{"formula": "cubic cobalt disilicide (CoSi2)", "sg": "Fm-3m, #225", "case": "one F atom captured by the Co monovacancy, F next to 2 Si", "xc": "PBEsol on rescaled r2SCAN geometries", "remark": "not checked against measurements", "Eb of interstitial F to the vacancy (no ZPE, Eb > 0 for attraction) [eV]": 1.17, "Eb(F–vacancy) for interstitial F (positive = bound, incl. r²SCAN ZPE) [eV]": 1.16}
{"formula": "hexagonal vanadium disilicide (VSi2)", "sg": "P6_222, #180", "case": "one F atom captured by the V monovacancy, F next to 3 Si", "xc": "PBEsol on rescaled r2SCAN geometries", "remark": "not checked against measurements", "Eb of interstitial F to the vacancy (no ZPE, Eb > 0 for attraction) [eV]": 2.74, "Eb(F–vacancy) for interstitial F (positive = bound, incl. r²SCAN ZPE) [eV]": 2.77}